Computed values

| crystal | symmetry | theory | remark | enthalpy of mixing ΔH_mix from the Pnma end members ScAlO3 and YAlO3 [meV atom⁻¹] |
|---|---|---|---|---|
| Al4ScY3O12 | Pm, #6 | DFT-LDA | doubtful: it includes the strain energy of another functional's geometry | 12.45 |